r²SCAN gives cubic Ba3SrTi2Re2O12(100) (Pn-3m) a surface energy of 1.30 J/m2.
r²SCAN predicts that tetragonal Cu2InGaS4 (I-42m) has a bulk modulus of 80 GPa.
r2SCAN+U predicts that triclinic Y2Ni2O5 (P-1) has a volume of 12.4 Å³/atom.
r2SCAN+rVV10 gives monoclinic SnRuTeO7 (C2) a net magnetic moment of 0.00 μB/atom.
r2SCAN+rVV10 predicts that tetragonal CaY2S4(100) (I-4m2) has an ionization energy of 4.88 eV.
r²SCAN gives rhombohedral AlB3C3 (R-3c) a volume of 8.8 Å³/atom.
r²SCAN predicts that tetragonal FeGaGe2 (P42/mnm) has a density of 6.77 g/cm³, an energy above competing phases of 233 meV/atom, a cohesive energy of 3.64 eV/atom and a states at Fermi level of 0.39 per eV per atom.
r²SCAN predicts that BaMg2Sn (P4/nmm) has a density of 4.09 g/cm³, an energy above competing phases of 22 meV/atom, a cohesive energy of 2.68 eV/atom and a states at Fermi level of 0.18 per eV per atom.
r2SCAN+rVV10 predicts that monoclinic LaGeP2 (P21) has a formation energy of -0.91 eV/atom.
r2SCAN+rVV10 gives orthorhombic LaRuF7 (Cmmm) (remark: the magnetic order is undecided) a largest atomic moment of 1.15 μB, a magnetisation of 0.00 T, a size of the spin polarisation at Fermi level of 0.00 % and a lead of parallel spins over the best other order of -1 meV per magnetic atom.
HSE gives Fe2GeO5 (Pnnm) a net magnetic moment of 0.00 μB/atom.
r²SCAN gives monoclinic HfO2 (P21/m) (ISPIN = 1) a theoretical band gap of 5.46 eV. Experiment gives HfO2 (phase not stated) a band gap of 5.5 eV (bulk).
r2SCAN+U predicts that monoclinic BiCoO3 (Cc) has a net magnetic moment of 0.00 μB/atom.
r2SCANh predicts that tetragonal CrRuO4 (I41md) has a theoretical least direct gap of 0.75 eV, a density of 5.91 g/cm³ and an energy above competing phases of -14 meV/atom.
r²SCAN gives ZnAl2Se4 (I-4) a density of 4.27 g/cm³, an energy above competing phases of -30 meV/atom and a cohesive energy of 3.67 eV/atom. Experimentally, it has a density of 4.37 g/cm³ (chalcopyrite type).
r2SCAN+U predicts that rhombohedral Fe3VO7 (R3m) has a bulk modulus of 138 GPa.
r2SCAN+U gives rhombohedral Co2Ti3V(PO4)6 (R3) (remark: the magnetic order is undecided) a net magnetic moment of 0.08 μB/atom.
r²SCAN gives monoclinic Hf6Zr2C (P21/m) a theoretical band gap of 0.00 eV.
GGA-PBEsol predicts that orthorhombic MnFe(210) (Pnma) (ISPIN = 1) has a surface energy of 3.70 J/m2.
r²SCAN gives orthorhombic SrLaTiMoO6 (Pmmm) a formation energy of -3.11 eV/atom.
LDA predicts that hexagonal Pd3Tl (P63/mmc) has a theoretical band gap of 0.00 eV.
r2SCAN+rVV10 gives tetragonal Zn2TeSe (I-42d) a volume of 25.1 Å³/atom.
r2SCAN+rVV10 gives Bi3SbTe6 (Pm) a volume of 34.5 Å³/atom.
r²SCAN predicts that monoclinic NaAgCuAuS2 (C2/m) has a volume of 19.6 Å³/atom.
r2SCAN+U gives monoclinic TiWO4 (P2/m) a bulk modulus of 242 GPa.
r2SCAN+U predicts that orthorhombic Sr4NiO5 (Pmmn) has a volume of 15.4 Å³/atom.
r2SCAN+U gives cubic Sr2TiReO6 (Fm-3m) a formation energy of -2.94 eV/atom.
r²SCAN predicts that orthorhombic HfTi2N4 (Cmcm) has a net magnetic moment of 0.00 μB/atom.
r²SCAN predicts that hexagonal Mn5Si3C (P63/mcm) has a volume of 11.3 Å³/atom.
GW (G0W0 from r2SCAN) gives monoclinic Cs5Li3Al6TiF30 (Cm) (start: r²SCAN) a theoretical band gap of 10.04 eV.
r2SCAN+rVV10 gives monoclinic Be2(BO3)(NO3) (C2) a volume of 10.1 Å³/atom.
r²SCAN predicts that NiAs-type IrSn has a bulk modulus of 173 GPa.